DFT results

Task: estimate the r2SCAN result for LiMg<sub>2</sub>GaTe<sub>4</sub> (I-42m, #121) (temperature: 300).
Answer: c-axis κ<sub>lat</sub> at 300 K from first-principles Boltzmann transport (r²SCAN) 8.39 W m-1 K-1 and relative increase in r²SCAN κ<sub>lat</sub> at T = 300 K on removing phonon-isotope scattering 2.5 %

Q: What does Boltzmann equation in PET-MAD, on a structure that the potential relaxed and DFT didn't give for LiInGe (F-43m, #216) (temperature: 300)?
A: The average lattice thermal conductivity at 300 K from the Boltzmann transport equation with a machine-learned potential is 8.50 W m-1 K-1, the κ<sub>ph</sub> at 300 K along the most thermally conductive direction, from the BTE using a machine learning potential (MLP) is 8.50 W m-1 K-1, the MLIP-BTE phonon thermal conductivity at 300 K, minimised over all directions is 8.50 W m-1 K-1, the κ<sub>ph</sub> anisotropy ratio (max/min, 300 K, MLFF + BTE) is 1.00, the average isotopically pure lattice thermal conductivity at 300 K (BTE, machine-learning potential) is 8.69 W m-1 K-1 and the average fractional linewidth Γ/ω at T = 300 K from the phonon BTE with an ML potential is 1.24 %.

Task: estimate the r²SCAN+rVV10 result for ordered Sn<sub>0.5</sub>Ge<sub>0.5</sub>Te (R3m, #160).
Answer: aa component of the lattice thermal conductivity tensor at 300 K (BTE with r2SCAN force constants) 4.99 W m-1 K-1, component of the lattice thermal conductivity tensor along b at 300 K (DFT-r2SCAN, BTE) 4.99 W m-1 K-1, c-axis κ<sub>lat</sub> at 300 K from first-principles Boltzmann transport (r²SCAN) 0.99 W m-1 K-1, Λ<sub>50</sub> at 300 K (phonon BTE, r2SCAN) 50.1 nm, κ<sub>L</sub> (avg., isotopically pure, 300 K, r2SCAN-BTE) 3.72 W m-1 K-1 and four-phonon contribution to the total scattering rate of heat-carrying phonons at 300 K (BTE, r2SCAN) 7.6 %

Q: What does HSE06 give for diiron trioxide (Fe<sub>2</sub>O<sub>3</sub>) (C2/m, #12)?
A: The calculated E<sub>gap</sub> is 3.48 eV.
Experiment gives Fe2O3 (hematite, R-3c) a band gap of 2.2 eV (direct).

Task: estimate the r²SCAN+U result for Ba2CuWO6 (Cmc21).
Answer: formation energy ΔE<sub>cp</sub> relative to the most competing phases 26 meV atom⁻¹

Q: What does r2SCAN give for Be2PCl (Cc)?
A: The formation enthalpy is -0.69 eV/atom.

Q: What does r²SCAN+rVV10 give for CaBi<sub>2</sub>O<sub>4</sub> (P4<sub>2</sub>/mbc, #135)?
A: The calculated minimum direct band gap is 3.08 eV.

Q: What does r2SCAN give for ScTi<sub>2</sub>B<sub>2</sub>N<sub>2</sub> (R-3m, #166)?
A: The ρ<sub>calc</sub> is 4.73 g/cm³, the formation energy ΔE<sub>cp</sub> relative to the most competing phases is 40 meV atom⁻¹, the energy of cohesion is 6.67 eV/atom and the electronic DOS g(E<sub>F</sub>) is 0.19 per eV per atom.

Task: estimate the r2SCAN result for Tl4CaO3 (R-3m).
Answer: shear modulus G 14 GPa and tensile modulus 36 GPa

Task: estimate the r²SCAN+rVV10 result for NaAlAs<sub>4</sub> (Pnma, #62) (temperature: 300).
Answer: largest eigenvalue of κ<sub>lat</sub> (r2SCAN, phonon BTE, T = 300 K) 3.86 W m-1 K-1, κ<sub>L</sub> (avg., isotopically pure, 300 K, r2SCAN-BTE) 1.84 W m-1 K-1, four-phonon contribution to the total scattering rate of heat-carrying phonons at 300 K (BTE, r2SCAN) 18.5 %, Λ<sub>50</sub> at 300 K (phonon BTE, r2SCAN) 9.7 nm, aa component of the lattice thermal conductivity tensor at 300 K (BTE with r2SCAN force constants) 0.78 W m-1 K-1 and component of the lattice thermal conductivity tensor along b at 300 K (DFT-r2SCAN, BTE) 3.86 W m-1 K-1

Q: What does r²SCAN+rVV10 give for the (11-20) surface of Pt4Ge3SiTe4 (R3) (remark: may be polar)?
A: The specific surface energy is 1.30 J m-2.

Q: What does PBEsol give for the (10-12) face of tantalum(IV) carbide (TaC) (P6<sub>3</sub>/mmc, #194)?
A: The workfunction is 3.87 eV.
In the lab, TaC (Fm-3m) shows a work function of 3.8 eV.

Task: estimate the HSE06 result for ZnZr6Cl12 (R-3).
Answer: calculated E<sub>gap</sub> 1.20 eV

Task: estimate the r²SCAN+U result for La<sub>2</sub>Cu<sub>2</sub>O<sub>5</sub> (Pbam, #55).
Answer: formation enthalpy -2.44 eV/atom

Q: What does r²SCAN+rVV10 give for KVMoO<sub>6</sub> (R3m, #160)?
A: The cell volume per atom is 12.8 Å³ per atom.

Q: What does r2SCAN give for KZnAs(0001) surface (P6<sub>3</sub>/mmc, #194) (remark: may be polar)?
A: The specific surface energy is 0.85 J m-2.

Task: estimate the Meep, on r²SCAN result for Sc<sub>3</sub>TaC<sub>3</sub>O (R3m, #160).
Answer: ER of the wire-grid polarizer (WGP) at 248 nm 40.0 dB and wire-grid transmittance T at λ = 248 nm 43 %

Task: estimate the r2SCAN result for Co<sub>4</sub>Ni<sub>4</sub>Cu (I4/mmm, #139).
Answer: formation enthalpy 0.05 eV/atom

Q: What does r²SCAN, for the best-conducting or the mean polarisation give for Cs<sub>2</sub>LiCu<sub>5</sub>Se<sub>6</sub> (Pmn2<sub>1</sub>, #31)?
A: The energy ħω_pl of the lowest plasma resonance (highest-conductivity or mean polarisation) is 1.98 eV.

Q: What does r2SCAN give for TiTa<sub>3</sub>N<sub>4</sub> (Pm-3m, #221)?
A: The shear modulus G is 153 GPa and the tensile modulus is 399 GPa.

Q: What does PBEsol give for LuBiCl<sub>6</sub> (R3, #146)?
A: The net magnetic moment μ is 0.00 μB/atom.

Q: What does r2SCAN give for BaFe<sub>2</sub>N<sub>2</sub> (Cmmm, #65)?
A: The maximum local magnetic moment is 2.29 Bohr magnetons, the magnetization is 0.00 T and the energy of the lowest non-ferromagnetic order relative to the ferromagnetic state is -211 meV per magnetic atom.

Q: What does r²SCAN+U, of the electrons alone, at long wavelengths give for LiCu3Ti2O6 (P63/mcm)?
A: The linear birefringence is 0.104 and the optical refractive index is 2.504.

Task: estimate the r2SCAN result for Ru<sub>4</sub>AlSi<sub>3</sub> (P4/mmm, #123).
Answer: ρ<sub>calc</sub> 8.54 g/cm³, formation energy ΔE<sub>cp</sub> relative to the most competing phases 6 meV atom⁻¹, energy of cohesion 6.08 eV/atom and electronic DOS g(E<sub>F</sub>) 0.18 per eV per atom

Q: What does r²SCAN+rVV10 give for In<sub>2</sub>Al<sub>3</sub>BiSb<sub>4</sub>(0001) surface (R3m, #160) (remark: may be polar)?
A: The specific surface energy is 0.81 J m-2.

Task: estimate the Boltzmann equation in r²SCAN result for sulvanite-type copper tantalum telluride (temperature: 300).
Answer: r2SCAN BTE lattice thermal conductivity at 300 K, averaged over x, y and z 4.43 W m-1 K-1, minimum principal component of κ<sub>ph</sub>(300 K) from the BTE at the r²SCAN level 4.43 W m-1 K-1, r2SCAN Boltzmann-transport lattice thermal conductivity anisotropy (highest/lowest direction) at 300 K 1.00, r2SCAN Boltzmann-equation mean phonon linewidth relative to frequency at 300 K 1.27 % and wave-like tunneling fraction of the lattice thermal conductivity at 300 K from the Boltzmann transport equation with r2SCAN 0.98 %

Q: What does r²SCAN+rVV10 give for yttrium tritelluride (YTe<sub>3</sub>) (Cmcm, #63)?
A: The shear modulus G is 25 GPa and the tensile modulus is 64 GPa.

Q: What does r²SCAN+rVV10 give for Ca<sub>3</sub>GeSe<sub>4</sub>(01-18) surface (R-3m, #166)?
A: The specific surface energy is 0.50 J m-2.

Q: What does r2SCAN give for MgGeAsP (I2<sub>1</sub>2<sub>1</sub>2<sub>1</sub>, #24)?
A: The bulk modulus is 65 GPa.

Q: What does r2SCAN give for MnOsAl<sub>3</sub> (I4mm, #107)?
A: The bulk modulus is 149 GPa.

Q: What does r²SCAN+U give for the (100) surface of CaLaFeO4 (Cmc21)?
A: The specific surface energy is 1.04 J m-2.

Q: What does r2SCAN give for YFe3CoSb12 (R-3)?
A: The ρ<sub>calc</sub> is 7.81 g/cm³, the formation energy ΔE<sub>cp</sub> relative to the most competing phases is 84 meV atom⁻¹ and the energy of cohesion is 3.25 eV/atom.